First-principles data

[HSE] KClO3 in Pnma, (100) surface, ending in O over Cl, from the bulk band edges: electron affinity = 0.21 eV
[HSE] rubidium hypophosphite(2 1 0) in Pnma, No. 62, terminated by H over O, from the bulk band edges: electron affinity = 0.30 eV
[r2SCAN+U] VHfO4(0 0 1) in C2/m, No. 12, terminated by O over O and HfV, from the bulk band edges: electron affinity = 5.06 eV
[r2SCAN+rVV10] In4CuAg3Te8(1 0 1) in P-4, No. 81, terminated by Te over Te, 2 In, Te, Te and 2 In, from the bulk band edges: electron affinity = 4.61 eV
[HSE] Cu4Gd4Rb2S9(1 0 0) in C2/m, No. 12, terminated by half a plane of S over Rb, from the bulk band edges: electron affinity = 2.81 eV
[HSE] Ir4Ge5(1 0 0) in P-4c2, No. 116, terminated by Ge over Ge and Ge, from the bulk band edges: electron affinity = 4.17 eV
[r²SCAN] BaZr(BO3)2 in R-3c, (10-14) surface, ending in O over B, O, O and BaZr, from the bulk band edges: electron affinity = 2.34 eV
[r2SCAN+U] serrabrancaite (MnPO4·H2O), (0 1 0) face, terminated by 2 O over 2 H and P, from the bulk band edges: electron affinity = 5.87 eV
[HSE] strontium fluoroberyllate(1 1 -1) in P2_1/c, No. 14, terminated by F (out of 3 F) over 2 F (out of 3 F) and Sr, from the bulk band edges: electron affinity = 0.51 eV
[HSE] Ga2BaSi2O8(1 1 -1) in C2/c, No. 15, terminated by O over GaSi, 2 O and 4 O, from the bulk band edges: electron affinity = 1.94 eV
[HSE] Al3Ba3P5(0001) in R-3c, No. 167, terminated by 3 Ba over 3 P, from the bulk band edges: electron affinity = 1.19 eV
[r2SCAN+rVV10] Cd2TeSe in P3m1, (11-20) surface, ending in Cd2TeSe over Cd2TeSe, from the bulk band edges: electron affinity = 4.81 eV